| compound | space group | theory | softest optical mode frequency at q = 0 (negative if unstable) [1/cm] |
|---|---|---|---|
| ScAlO3 | R3m | MACE-MPA-0+D3(BJ) (machine-learned potential) | 114.2 |